CrAgRb$_2$Cl$_6$ [#225], point defect Rb$_{\mathrm{Ag}}$[0], 40-site supercell | DFT (r2SCAN) | net spin moment of the cell: 12 μB | largest spin moment on one atom: 2.850 μB
tetragonal PTO, point defect C$_{\mathrm{O}}$ (1-fold site), site fraction 1/18 | r2SCAN+rVV10 | net spin moment of the cell: 2 μB | largest spin moment on one atom: 0.923 μB
VNi$_2$PO$_7$ [#8], point defect Pd$_{\mathrm{Ni}}$, site fraction 1/6 | r2SCAN+rVV10 (remark: doubtful: a missing or small moment may come from starting with too little spin, or none) | net spin moment of the cell: 10 μB
Ac$_2$SH$_4$ [#166], point defect P$_{\mathrm{S}}$, site fraction 1/7 | DFT (r2SCAN) | net spin moment of the cell: 1 μB | largest spin moment on one atom: 0.595 μB